r²SCAN+rVV10 gives one HCl molecule in PSG with a 1:8 P:Si atomic ratio (modeled as Si<sub>32</sub>P<sub>4</sub>O<sub>74</sub>) (transition-state structure in the ring of 8 Si and 8 O forming one cell's limiting constriction, whose centre lies 1.66 Å from the nearest atom of the undistorted network, shortest contact 1.91 Å from guest H to host O) (remark: the glass is a bond-switching model; for the intact gas, which may also react with the glass) an ω<sub>harm</sub> of the guest (highest mode, fixed host) of 2580 1/cm, a 2nd highest guest harmonic frequency in the frozen-host approximation of 620 1/cm, a rigid-host harmonic frequency ω of guest mode 3 (in descending order of frequency) of 570 1/cm, a harmonic vibrational frequency of the guest's 4th highest mode with the glass atoms frozen of 260 1/cm and a harmonic vibrational frequency of the guest's 5th highest mode with the glass atoms frozen of 150 1/cm.
HSE06 on r²SCAN geometries predicts that a Ga atom (neighbours O at 1.82, 1.85, 1.86 and 1.89 Å; nearest metal Ga at 3.03 Å; 4.31 Å from the defect) at an O vacancy (charge +1; the missing O was bonded to 2 Ga and 1 Zn; nearest metals Zn at 1.6 Å, Ga at 1.7 Å, Ga at 3.1 Å, Ga at 3.3 Å and Ga at 3.3 Å) in amorphous Ga-Zn oxide (Ga:Zn = 2:1) (remark: a learned potential made the glass; this form is never the stable one in HSE06) has a spin-up minus spin-down s-electron count in the atomic PAW sphere of 0.006 electrons, an α minus β p-electron population in the atom's PAW sphere of 0.006 electrons and a d spin density integrated over the atom's PAW sphere of 0.001 electrons.
HSE06 ΔSCF on r²SCAN+rVV10 geometries predicts that an O atom (in C4H8O; bonded to C, and to Si of the surface) of reacted butanal (turned into C4H9O2 (with OH from the slab, on Si)) on (101) surface of α-cristobalite SiO<sub>2</sub> with a single-silanol density of 4.9 nm⁻² (0.61 nm⁻² coverage) (remark: its lab check passed, but had no case like this; other products may be lower) has an O 1s core-level binding energy (CLBE, from the surface's pre-adsorption vacuum level, aligned to one measured peak) of 537.77 eV and an O 1s BE shift from the substrate signal of -0.19 eV.
PBEsol predicts that Ba-substituted perovskite SrTiO<sub>3</sub> (3 Ba on Sr sites per 8 formula units) (single SQS, relaxed to zero stress) (remark: not checked against measurements) has an energy measured from the phase-separated perovskites 0.625 SrTiO<sub>3</sub> + 0.375 BaTiO<sub>3</sub> of 13.7 meV per formula unit.
vdW-DF2 gives Ti(NMe2)4 adsorbed on bare W(110) (intact molecule, surface coverage 0.88 nm^-2) (remark: the same calculation in r2SCAN+rVV10 missed its lab check; at best metastable, as a reacted form is lower in r2SCAN+rVV10) an adsorption energy, negative when adsorption is favourable of -1.70 eV.
r2SCAN predicts that an O atom (bonded to 1 In, 1 Ga and 1 Zn at 1.91 to 2.17 Å) in amorphous indium gallium zinc oxide with an atomic ratio of In:Ga:Zn = 1:1:2 (defect-free, melt-quenched sample 4) (remark: such values missed their lab check; a learned potential made the glass; the sign means little, as η is near 1) has a ¹⁷O quadrupole coupling C_Q (eQV_zz/h) of -2.14 MHz and an asymmetry parameter of the nuclear quadrupole interaction of 0.90.
LC-ωPBE-D3(BJ)/SMD//B3LYP-D4 gives aqueous-phase HF attack cleaving the B–O linkage of a B(OH)F-OSi(OH)<sub>3</sub> cluster representing borosilicate glass (extra explicit waters: 3, etchant: 1 M, mechanism: associative) (remark: this method missed its lab check) a largest free energy barrier at 25 °C measured from the reactants or any preceding on- or off-pathway minimum of 54.2 kJ/mol and a log10 k (Eyring, per bond, k in s⁻¹, 25 °C, 1 M etchant) of 3.3.
transition-state theory on optB88-vdW//r²SCAN+rVV10 predicts that the reaction Hf(NMe2)4 → Hf(NMe2)3* + NMe2* (Hf(NMe2)4 = tetrakis(dimethylamido)hafnium) at a full inhibitor layer of CF3COOH (bound by CF3COOH → C2O2F3* + ½ H2; 6.3 per nm²) on Ru(0001) (clean surface) (surface cell area 1.57 nm², p = 10 Pa) (remark: not checked against measurements; from a constrained structure, not a true saddle; its electronic state is in doubt; the adsorbed precursor is ionized, so this holds only at about one per cell; the inhibitors move aside, over an unknown barrier; with estimated vibrations) has a log10 of the surface reaction rate constant relative to the adsorbed state, k in s⁻¹, T = 250 °C of -51.7.